Calculated properties

Within r2SCAN ΔSCF on r2SCAN+rVV10 geometries, a C atom (bonded to 3 H and Si; one of 3 alike) of intact adsorbed SiMe4 on HfO2(001) (monoclinic, clean surface) (surface concentration Γ = 0.95 nm⁻²) (remark: its lab check passed, but had no case like this; the surface is metastable, as it has a lower form) is found to have a core-level C 1s binding energy (from the vacuum level of the adsorbate-free surface, calibrated to one measured line) of 289.67 eV. A C atom (in C2H7GaN; bonded to 3 H and C) of the adsorbed product of the step O-GaEt2* + NH3 → O-GaEt(NH2)* + C2H6 (earlier: GaEt3 binds at O-H and loses Et as C2H6) on low-cristobalite SiO2 (101) facet terminated by single silanols at 4.9/nm² (surface concentration Γ = 0.61 nm⁻²) was studied in HSE06 ΔSCF on r2SCAN+rVV10 geometries (remark: its lab check passed, but had no case like this; the product may have lower forms), where its core-level C 1s binding energy (from the vacuum level of the adsorbate-free surface, calibrated to one measured line) equals 290.33 eV.